DFT results

r2SCAN meta-GGA predicts that InZn6Ag (Pmm2) has a hydrostatic bulk modulus of 55.4 GPa and a universal anisotropy index of 9.8.

r2SCAN meta-GGA gives Rh3Ag2O8 (C2/m) a hydrostatic bulk modulus of 53.3 GPa.

r2SCAN meta-GGA predicts that Cr4GeC2As (P-6m2) has a hydrostatic bulk modulus of 135 GPa and a universal anisotropy index of 0.10.